Calculated properties

| compound | space group | case | theory | remark | result |
|---|---|---|---|---|---|
| CsAsO3 | P2_1/c | - | r²SCAN | - | atomic volume 20.5 Å^3/atom |
| LaCr3O6 | C2/m | temperature: 600 | r2SCAN+U | without scattering by spins | largest principal value of the r2SCAN+U BTE lattice thermal conductivity tensor at 600 K 11.74 W/(m·K); κ_l,avg (600 K, isotopically pure, BTE, r²SCAN+U) 8.87 W/(m·K); κ_L along a at 600 K (BTE, r2SCAN+U) 11.74 W/(m·K); lattice contribution to the thermal conductivity along b at 600 K (Peierls–Boltzmann equation, r2SCAN with a Hubbard U correction) 8.90 W/(m·K); κ_L along c at 600 K (r2SCAN+U, phonon BTE) 6.17 W/(m·K) |
| magnesium hydride | Cmce | - | HSE06 | - | calculated smallest direct band-gap energy E_g,dir 5.04 eV |
| SrAlGeN3 | Cc | - | r2SCAN+rVV10 | - | atomic volume 13.1 Å^3/atom |
| Hf2Ru3Sb2 | R3m | - | HSE06 | - | calculated smallest direct band-gap energy E_g,dir 1.18 eV |
| Nd7Th | Fm-3m | - | r2SCAN+rVV10 | - | calculated density 7.54 g/cm^3; signed distance to the hull of all other phases (positive above) 31 meV per atom; density of states at the Fermi energy 1.16 per eV per atom |
| arsenic trisulfide | Pnma | - | r2SCAN+rVV10 | - | signed distance to the hull of all other phases (positive above) 46 meV per atom |
| Ag2BeSiS4 | I-42m | temperature: 300 | HSE06 | - | average isotopically pure lattice thermal conductivity at 300 K (BTE, HSE06) 2.58 W/(m·K); Γ_4ph/Γ_total of heat-carrying modes (300 K, BTE, HSE06) 22.8 %; MFP below which phonons contribute 50% of κ_lat at 300 K (HSE06, BTE) 9.1 nm |